First-principles data

With G0W0@ωB97X-D3(BJ)//ωB97X-D3(BJ), we obtain for gaseous SnMe3(OSiMe3) (name: trimethyl(trimethylsiloxo)tin) (remark: not checked against measurements) a binding energy of occupied level 8 counted down from the HOMO, degenerate levels counted once of 14.0 eV, a binding energy of occupied level 9 counted down from the HOMO, degenerate levels counted once of 14.3 eV, a binding energy of occupied level 10 counted down from the HOMO, degenerate levels counted once of 14.7 eV, a binding energy of occupied level 11 counted down from the HOMO, degenerate levels counted once of 16.4 eV, a binding energy of occupied level 12 counted down from the HOMO, degenerate levels counted once of 21.9 eV and a binding energy of occupied level 13 counted down from the HOMO, degenerate levels counted once of 22.6 eV. With G0W0@ωB97X-D3(BJ)//ωB97X-D3(BJ), we obtain for gaseous SnF4(py) (name: tetrafluoro(pyridine)tin) (remark: not checked against measurements) a binding energy of occupied level 8 counted down from the HOMO, degenerate levels counted once of 14.7 eV, a binding energy of occupied level 9 counted down from the HOMO, degenerate levels counted once of 14.8 eV, a binding energy of occupied level 10 counted down from the HOMO, degenerate levels counted once of 15.6 eV, a binding energy of occupied level 11 counted down from the HOMO, degenerate levels counted once of 15.7 eV, a binding energy of occupied level 12 counted down from the HOMO, degenerate levels counted once of 16.1 eV and a binding energy of occupied level 13 counted down from the HOMO, degenerate levels counted once of 16.4 eV. With G0W0@ωB97X-D3(BJ)//ωB97X-D3(BJ), we obtain for gaseous SiH3(SMe) (name: (methanethiolato)silane) (remark: not checked against measurements) a binding energy of occupied level 8 counted down from the HOMO, degenerate levels counted once of 20.9 eV and a binding energy of occupied level 9 counted down from the HOMO, degenerate levels counted once of 24.5 eV. With G0W0@ωB97X-D3(BJ)//ωB97X-D3(BJ), we obtain for gaseous Al(MeCp)Me2 (name: dimethyl(methylcyclopentadienyl)aluminium) (remark: not checked against measurements) a binding energy of occupied level 8 counted down from the HOMO, degenerate levels counted once of 13.4 eV, a binding energy of occupied level 9 counted down from the HOMO, degenerate levels counted once of 13.7 eV, a binding energy of occupied level 10 counted down from the HOMO, degenerate levels counted once of 14.1 eV, a binding energy of occupied level 11 counted down from the HOMO, degenerate levels counted once of 14.8 eV, a binding energy of occupied level 12 counted down from the HOMO, degenerate levels counted once of 15.1 eV and a binding energy of occupied level 13 counted down from the HOMO, degenerate levels counted once of 16.9 eV. Calculations on gaseous SbH(NHMe)2 (name: hydridobis(methylamido)antimony) with G0W0@ωB97X-D3(BJ)//ωB97X-D3(BJ) (remark: not checked against measurements) yield a binding energy of occupied level 8 counted down from the HOMO, degenerate levels counted once of 14.3 eV, a binding energy of occupied level 9 counted down from the HOMO, degenerate levels counted once of 14.9 eV, a binding energy of occupied level 10 counted down from the HOMO, degenerate levels counted once of 15.7 eV, a binding energy of occupied level 11 counted down from the HOMO, degenerate levels counted once of 18.2 eV, a binding energy of occupied level 12 counted down from the HOMO, degenerate levels counted once of 21.3 eV and a binding energy of occupied level 13 counted down from the HOMO, degenerate levels counted once of 21.7 eV. With G0W0@ωB97X-D3(BJ)//ωB97X-D3(BJ), we obtain for gaseous C3H8 (name: propane) (remark: not checked against measurements) a binding energy of occupied level 8 counted down from the HOMO, degenerate levels counted once of 22.4 eV and a binding energy of occupied level 9 counted down from the HOMO, degenerate levels counted once of 25.1 eV. Calculations on gaseous SbBr2(NH2) (name: amidodibromoantimony) with G0W0@ωB97X-D3(BJ)//ωB97X-D3(BJ) (remark: not checked against measurements) yield a binding energy of occupied level 8 counted down from the HOMO, degenerate levels counted once of 13.9 eV, a binding energy of occupied level 9 counted down from the HOMO, degenerate levels counted once of 17.1 eV, a binding energy of occupied level 10 counted down from the HOMO, degenerate levels counted once of 18.2 eV, a binding energy of occupied level 11 counted down from the HOMO, degenerate levels counted once of 23.8 eV, a binding energy of occupied level 12 counted down from the HOMO, degenerate levels counted once of 24.3 eV and a binding energy of occupied level 13 counted down from the HOMO, degenerate levels counted once of 27.1 eV. Calculations on gaseous SnH3(NHtBu) (name: (tert-butylamido)trihydridotin) with G0W0@ωB97X-D3(BJ)//ωB97X-D3(BJ) (remark: not checked against measurements) yield a binding energy of occupied level 8 counted down from the HOMO, degenerate levels counted once of 14.0 eV, a binding energy of occupied level 9 counted down from the HOMO, degenerate levels counted once of 15.2 eV, a binding energy of occupied level 10 counted down from the HOMO, degenerate levels counted once of 15.9 eV, a binding energy of occupied level 11 counted down from the HOMO, degenerate levels counted once of 17.0 eV, a binding energy of occupied level 12 counted down from the HOMO, degenerate levels counted once of 18.4 eV and a binding energy of occupied level 13 counted down from the HOMO, degenerate levels counted once of 22.4 eV. Calculations on gaseous TeH(NCO) (name: hydrido(isocyanato)tellurium) with G0W0@ωB97X-D3(BJ)//ωB97X-D3(BJ) (remark: not checked against measurements) yield a binding energy of occupied level 8 counted down from the HOMO, degenerate levels counted once of 17.5 eV, a binding energy of occupied level 9 counted down from the HOMO, degenerate levels counted once of 21.5 eV, a binding energy of occupied level 10 counted down from the HOMO, degenerate levels counted once of 29.0 eV and a binding energy of occupied level 11 counted down from the HOMO, degenerate levels counted once of 33.8 eV. Calculations on gaseous SnOCl2 (name: dichlorooxotin) with G0W0@ωB97X-D3(BJ)//ωB97X-D3(BJ) (remark: not checked against measurements) yield a binding energy of occupied level 8 counted down from the HOMO, degenerate levels counted once of 17.0 eV, a binding energy of occupied level 9 counted down from the HOMO, degenerate levels counted once of 25.8 eV, a binding energy of occupied level 10 counted down from the HOMO, degenerate levels counted once of 26.2 eV and a binding energy of occupied level 11 counted down from the HOMO, degenerate levels counted once of 27.4 eV. Calculations on gaseous AlMe2(OSiMe3) (name: dimethyl(trimethylsiloxo)aluminium) with G0W0@ωB97X-D3(BJ)//ωB97X-D3(BJ) (remark: not checked against measurements) yield a binding energy of occupied level 8 counted down from the HOMO, degenerate levels counted once of 14.3 eV, a binding energy of occupied level 9 counted down from the HOMO, degenerate levels counted once of 14.6 eV, a binding energy of occupied level 10 counted down from the HOMO, degenerate levels counted once of 16.7 eV, a binding energy of occupied level 11 counted down from the HOMO, degenerate levels counted once of 21.9 eV, a binding energy of occupied level 12 counted down from the HOMO, degenerate levels counted once of 22.8 eV and a binding energy of occupied level 13 counted down from the HOMO, degenerate levels counted once of 29.3 eV. Calculations on gaseous SbMe2(OSiMe3) (name: dimethyl(trimethylsiloxo)antimony) with G0W0@ωB97X-D3(BJ)//ωB97X-D3(BJ) (remark: not checked against measurements) yield a binding energy of occupied level 8 counted down from the HOMO, degenerate levels counted once of 13.8 eV, a binding energy of occupied level 9 counted down from the HOMO, degenerate levels counted once of 14.2 eV, a binding energy of occupied level 10 counted down from the HOMO, degenerate levels counted once of 14.5 eV, a binding energy of occupied level 11 counted down from the HOMO, degenerate levels counted once of 15.4 eV, a binding energy of occupied level 12 counted down from the HOMO, degenerate levels counted once of 17.4 eV and a binding energy of occupied level 13 counted down from the HOMO, degenerate levels counted once of 22.0 eV.